Calculated properties

Li₂Mg₂PN (space group #166) by r²SCAN+rVV10 → ΔEf -0.75 eV/atom